We ran PBEsol on r2SCAN geometries on vacancy-mediated migration of Ge in cubic titanium carbide (TiC) (space group Fm-3m) (on C's site, paired with a vacancy of C, rich limits set by the pure elements or spontaneous vacancies, ignoring other compounds) (remark: the same calculation in r2SCAN missed its lab check; diffusion in real samples may be far faster) and found that its activation energy of diffusion with equilibrium vacancies, Ti-rich is 2.49 eV and its activation energy of diffusion with equilibrium vacancies, C-rich is 3.16 eV. We ran r2SCAN on Sn migration by the vacancy mechanism in Ru2Al3 (space group I4/mmm) (on Al's site, paired with a vacancy of Al, rich limits set by the pure elements or spontaneous vacancies, ignoring other compounds) (remark: this method missed its lab check; an upper bound; diffusion in real samples may be far faster) and found that its activation energy of diffusion with equilibrium vacancies, Ru-rich is 3.22 eV and its activation energy of diffusion with equilibrium vacancies, Al-rich is 4.49 eV. We ran r2SCAN on Cu migration by the vacancy mechanism in Ag (space group Fm-3m) (on Ag's site, paired with a vacancy of Ag) (remark: this method missed its lab check on differences between solutes) and found that its intrinsic diffusion activation energy (equilibrium vacancies) is 1.44 eV and its Q at fixed vacancy concentration is 0.60 eV. We ran PBEsol on r2SCAN geometries on vacancy-mediated migration of Mo in orthorhombic iridium monosilicide (IrSi) (space group Pnma) (on Ir's site, paired with a vacancy of Ir, axes b < a < c, rich limits set by the pure elements or spontaneous vacancies, ignoring other compounds) (remark: the same calculation in r2SCAN missed its lab check; an upper bound; diffusion in real samples may be far faster) and found that its activation energy of diffusion with equilibrium vacancies, Ir-rich is 4.63 eV and its activation energy of diffusion with equilibrium vacancies, Si-rich is 3.17 eV. We ran optB86b-vdW on r2SCAN geometries on vacancy-mediated migration of Al in orthorhombic dinickel silicide (Ni2Si) (space group Pnma) (on Ni's site, paired with a vacancy of Ni, axes b < a < c, rich limits set by the pure elements or spontaneous vacancies, ignoring other compounds) (remark: the same calculation in r2SCAN missed its lab check; diffusion in real samples may be far faster) and found that its activation energy of diffusion with equilibrium vacancies, Ni-rich is 2.28 eV and its activation energy of diffusion with equilibrium vacancies, Si-rich is 1.47 eV. We ran r2SCAN on vacancy-mediated migration of Os in cubic Mo3Al (space group Pm-3n) (on Mo's site, paired with a vacancy of Mo, rich limits set by the pure elements or spontaneous vacancies, ignoring other compounds) (remark: this method missed its lab check; an upper bound; diffusion in real samples may be far faster) and found that its activation energy of diffusion with equilibrium vacancies, Mo-rich is 6.52 eV and its activation energy of diffusion with equilibrium vacancies, Al-rich is 6.18 eV. When vacancy-mediated migration of Zn in hexagonal zirconium diboride (ZrB2) (space group P6/mmm) (on Zr's site, paired with a vacancy of Zr, rich limits set by the pure elements or spontaneous vacancies, ignoring other compounds) is calculated with r2SCAN (remark: this method missed its lab check; may not be converged with the cell's size; diffusion in real samples may be far faster), the activation energy of diffusion with equilibrium vacancies, Zr-rich is 9.80 eV and the activation energy of diffusion with equilibrium vacancies, B-rich is 6.60 eV. We ran RPBE on r2SCAN geometries on Be migration by the vacancy mechanism in Cu (space group Fm-3m) (on Cu's site, paired with a vacancy of Cu) (remark: the same calculation in r2SCAN missed its lab check on differences between solutes) and found that its intrinsic diffusion activation energy (equilibrium vacancies) is 1.50 eV and its Q at fixed vacancy concentration is 0.54 eV. We ran r2SCAN on vacancy-mediated migration of Au in cubic trinickel silicide (Ni3Si) (space group Pm-3m) (on Ni's site, paired with a vacancy of Ni, rich limits set by the pure elements or spontaneous vacancies, ignoring other compounds) (remark: this method missed its lab check; an upper bound; diffusion in real samples may be far faster) and found that its activation energy of diffusion with equilibrium vacancies, Ni-rich is 2.50 eV and its activation energy of diffusion with equilibrium vacancies, Si-rich is 1.92 eV. When vacancy-mediated migration of Cr in cubic platinum dialuminide (PtAl2) (space group Fm-3m) (on Al's site, paired with a vacancy of Al, rich limits set by the pure elements or spontaneous vacancies, ignoring other compounds) is calculated with RPBE on r2SCAN geometries (remark: the same calculation in r2SCAN missed its lab check; diffusion in real samples may be far faster), the activation energy of diffusion with equilibrium vacancies, Pt-rich is 1.70 eV and the activation energy of diffusion with equilibrium vacancies, Al-rich is 3.02 eV. When vacancy-mediated migration of Ga in cubic ScAl (space group Pm-3m) (on Al's site, paired with a vacancy of Al, rich limits set by the pure elements or spontaneous vacancies, ignoring other compounds) is calculated with optB86b-vdW on r2SCAN geometries (remark: the same calculation in r2SCAN missed its lab check; the whole cell distorts, so it may depend on the cell's size; an upper bound; diffusion in real samples may be far faster), the activation energy of diffusion with equilibrium vacancies, Sc-rich is 2.91 eV and the activation energy of diffusion with equilibrium vacancies, Al-rich is 3.86 eV. When vacancy-mediated migration of Os in cubic tantalum (Ta) (space group Im-3m) (on Ta's site, paired with a vacancy of Ta) is calculated with PBEsol on r2SCAN geometries (remark: the same calculation in r2SCAN missed its lab check on differences between solutes), the intrinsic diffusion activation energy (equilibrium vacancies) is 5.20 eV and the Q at fixed vacancy concentration is 1.92 eV.